{"formula": "Ba3 Br4 Cl2", "sg": "P1, no. 1", "xc": "DFT-r2SCAN", "crystallographic density Dx [g/cc]": 4.55, "decomposition energy (negative if stable) [meV atom⁻¹]": 3, "cohesive energy (E_coh) [eV/atom]": 4.26}
{"formula": "Ga4 Ge1 Sb2 Se1", "sg": "I-4, no. 82", "xc": "DFT-r2SCAN", "crystallographic density Dx [g/cc]": 5.33, "decomposition energy (negative if stable) [meV atom⁻¹]": 18, "cohesive energy (E_coh) [eV/atom]": 3.13}
{"formula": "ordered GaAs0.75P0.25", "sg": "P-43m, no. 215", "xc": "r2SCAN+rVV10", "crystallographic density Dx [g/cc]": 5.08, "decomposition energy (negative if stable) [meV atom⁻¹]": 6, "cohesive energy (E_coh) [eV/atom]": 3.56}
{"formula": "Mg2V2O7 (magnesium pyrovanadate)", "sg": "C2/m, no. 12", "xc": "DFT-r2SCAN", "crystallographic density Dx [g/cc]": 3.29, "decomposition energy (negative if stable) [meV atom⁻¹]": 14, "cohesive energy (E_coh) [eV/atom]": 5.74, "experiment": "Mg2V2O7 (triclinic, P-1): density 3.1 g/cm³ (observed density)"}
{"formula": "Pd3 S8", "sg": "P-1, no. 2", "xc": "DFT-r2SCAN", "crystallographic density Dx [g/cc]": 4.67, "decomposition energy (negative if stable) [meV atom⁻¹]": 58, "cohesive energy (E_coh) [eV/atom]": 3.49, "electronic density of states at the Fermi level N(EF) [per eV per atom]": 0.35}
{"formula": "NaRh(SO4)2", "sg": "C2/m", "xc": "r2SCAN+rVV10", "crystallographic density Dx [g/cc]": 3.74, "decomposition energy (negative if stable) [meV atom⁻¹]": -18, "cohesive energy (E_coh) [eV/atom]": 4.49}
{"formula": "calcium carbide-III", "sg": "C2/m, no. 12", "xc": "r2SCAN+rVV10", "crystallographic density Dx [g/cc]": 2.22, "decomposition energy (negative if stable) [meV atom⁻¹]": 104, "cohesive energy (E_coh) [eV/atom]": 6.02, "experiment": "density 2.17 g/cm³ (III, X-ray density)"}
{"formula": "Fe6 Ge4 Sc1", "sg": "R-3m, no. 166", "xc": "DFT-r2SCAN", "crystallographic density Dx [g/cc]": 7.44, "cohesive energy (E_coh) [eV/atom]": 4.55, "electronic density of states at the Fermi level N(EF) [per eV per atom]": 0.261}
{"formula": "Cd2 S3 Te1 Zn2", "sg": "C2, no. 5", "xc": "r2SCAN+rVV10", "crystallographic density Dx [g/cc]": 5.00, "decomposition energy (negative if stable) [meV atom⁻¹]": 55, "cohesive energy (E_coh) [eV/atom]": 2.98}
{"formula": "Bi2Te3 (bismuth telluride)", "sg": "C2/m, no. 12", "xc": "rev-vdW-DF2", "crystallographic density Dx [g/cc]": 7.80, "decomposition energy (negative if stable) [meV atom⁻¹]": 62, "electronic density of states at the Fermi level N(EF) [per eV per atom]": 0.03, "experiment": "Bi2Te3 (tetradymite structure, R-3m): density 7.86 g/cm³ (from X-ray cell)"}
{"formula": "Ir1 Sc2", "sg": "Fd-3m, no. 227", "xc": "DFT-r2SCAN", "crystallographic density Dx [g/cc]": 8.12, "decomposition energy (negative if stable) [meV atom⁻¹]": 50, "cohesive energy (E_coh) [eV/atom]": 5.85, "electronic density of states at the Fermi level N(EF) [per eV per atom]": 1.07}
{"formula": "Al1 Ga2 Mn5", "sg": "I4/mmm, no. 139", "xc": "DFT-r2SCAN", "crystallographic density Dx [g/cc]": 6.52, "decomposition energy (negative if stable) [meV atom⁻¹]": 29, "cohesive energy (E_coh) [eV/atom]": 3.38, "electronic density of states at the Fermi level N(EF) [per eV per atom]": 0.49}
{"formula": "ScAsO3", "sg": "R3m", "xc": "DFT-r2SCAN", "crystallographic density Dx [g/cc]": 3.84, "decomposition energy (negative if stable) [meV atom⁻¹]": 29, "cohesive energy (E_coh) [eV/atom]": 5.62}
{"formula": "Mn5 Os3", "sg": "Amm2, no. 38", "case": "NM calculation", "xc": "DFT-r2SCAN", "crystallographic density Dx [g/cc]": 14.78, "cohesive energy (E_coh) [eV/atom]": 4.77, "electronic density of states at the Fermi level N(EF) [per eV per atom]": 0.999}
{"formula": "LaAgO2", "sg": "R-3m", "xc": "DFT-r2SCAN", "crystallographic density Dx [g/cc]": 5.95, "decomposition energy (negative if stable) [meV atom⁻¹]": 23, "cohesive energy (E_coh) [eV/atom]": 5.49}
{"formula": "O4 Pb1 Zr1", "sg": "I41/a, no. 88", "xc": "DFT-r2SCAN", "crystallographic density Dx [g/cc]": 8.23, "decomposition energy (negative if stable) [meV atom⁻¹]": 46, "cohesive energy (E_coh) [eV/atom]": 5.59}
{"formula": "B3 Be1 Ta4", "sg": "Amm2, no. 38", "xc": "DFT-r2SCAN", "crystallographic density Dx [g/cc]": 13.71, "decomposition energy (negative if stable) [meV atom⁻¹]": -20, "cohesive energy (E_coh) [eV/atom]": 7.56, "electronic density of states at the Fermi level N(EF) [per eV per atom]": 0.20}
{"formula": "corundum iridium(III) oxide", "xc": "DFT-r2SCAN", "crystallographic density Dx [g/cc]": 13.06, "decomposition energy (negative if stable) [meV atom⁻¹]": 373, "cohesive energy (E_coh) [eV/atom]": 5.01}
{"formula": "As4 Eu1 Sr2", "sg": "Fdd2, no. 43", "xc": "DFT-r2SCAN", "crystallographic density Dx [g/cc]": 5.32, "decomposition energy (negative if stable) [meV atom⁻¹]": 8, "cohesive energy (E_coh) [eV/atom]": 3.63, "electronic density of states at the Fermi level N(EF) [per eV per atom]": 0.12}
{"formula": "Ca(SH)2 (calcium hydrosulfide)", "sg": "P-3m1, no. 164", "xc": "DFT-r2SCAN", "crystallographic density Dx [g/cc]": 1.79, "decomposition energy (negative if stable) [meV atom⁻¹]": 43, "cohesive energy (E_coh) [eV/atom]": 3.58}
{"formula": "O23 Pb8 Ti8", "sg": "Pm, no. 6", "xc": "r2SCAN+U", "crystallographic density Dx [g/cc]": 7.68, "decomposition energy (negative if stable) [meV atom⁻¹]": 69}
{"formula": "stannite Cu2ZnSiTe4", "sg": "I-42m", "xc": "DFT-r2SCAN", "crystallographic density Dx [g/cc]": 5.71, "decomposition energy (negative if stable) [meV atom⁻¹]": 12, "cohesive energy (E_coh) [eV/atom]": 3.10, "experiment": "density 5.77 g/cm³ (stannite, 300 K, X-ray)"}
{"formula": "Ba1 Mo4 O16 Sb2", "sg": "C2/c, no. 15", "xc": "r2SCAN+rVV10", "crystallographic density Dx [g/cc]": 5.08, "decomposition energy (negative if stable) [meV atom⁻¹]": 34, "cohesive energy (E_coh) [eV/atom]": 5.49}
{"formula": "CaSO4 (calcium sulfate)", "sg": "I41/a, no. 88", "xc": "DFT-r2SCAN", "crystallographic density Dx [g/cc]": 3.31, "cohesive energy (E_coh) [eV/atom]": 5.07, "experiment": "CaSO4 (Cmcm): cohesive energy 2887.8 kJ/mol, or 4.9883 eV per atom (298 K, enthalpy of atomisation at 298.15 K); CaSO4 (anhydrite, Cmcm): density 2.9 g/cm³"}
{"formula": "H6 Mg1 Zr2", "sg": "R-3m, no. 166", "xc": "DFT-r2SCAN", "crystallographic density Dx [g/cc]": 4.36, "decomposition energy (negative if stable) [meV atom⁻¹]": -17, "cohesive energy (E_coh) [eV/atom]": 3.54, "electronic density of states at the Fermi level N(EF) [per eV per atom]": 0.12}
{"formula": "ordered Ga0.2Al0.8Sb", "sg": "Imm2, no. 44", "xc": "DFT-r2SCAN", "crystallographic density Dx [g/cc]": 4.45, "decomposition energy (negative if stable) [meV atom⁻¹]": 2, "cohesive energy (E_coh) [eV/atom]": 3.25}
{"formula": "P5 Sc1", "sg": "P21/m, no. 11", "xc": "r2SCAN+rVV10", "crystallographic density Dx [g/cc]": 2.99, "decomposition energy (negative if stable) [meV atom⁻¹]": 25, "cohesive energy (E_coh) [eV/atom]": 4.20}
{"formula": "Mg1 O5 Sn2", "sg": "Cmcm, no. 63", "xc": "DFT-r2SCAN", "crystallographic density Dx [g/cc]": 5.46, "decomposition energy (negative if stable) [meV atom⁻¹]": 57, "cohesive energy (E_coh) [eV/atom]": 4.90}
{"formula": "Ti2N2F", "sg": "I4/mmm", "xc": "DFT-r2SCAN", "crystallographic density Dx [g/cc]": 4.51, "decomposition energy (negative if stable) [meV atom⁻¹]": -27, "cohesive energy (E_coh) [eV/atom]": 6.29, "electronic density of states at the Fermi level N(EF) [per eV per atom]": 0.39}
{"formula": "O1 V8", "sg": "P42/mnm, no. 136", "xc": "DFT-HSE06", "crystallographic density Dx [g/cc]": 6.21, "decomposition energy (negative if stable) [meV atom⁻¹]": -2}
{"formula": "Ba2 O3 Sr1", "sg": "P-3m1, no. 164", "xc": "r2SCAN+rVV10", "crystallographic density Dx [g/cc]": 5.79, "decomposition energy (negative if stable) [meV atom⁻¹]": 20, "cohesive energy (E_coh) [eV/atom]": 5.37}
{"formula": "Hf1 Li2 Mg1 O4", "sg": "I-4m2, no. 119", "xc": "DFT-r2SCAN", "crystallographic density Dx [g/cc]": 5.95, "decomposition energy (negative if stable) [meV atom⁻¹]": 13, "cohesive energy (E_coh) [eV/atom]": 5.81}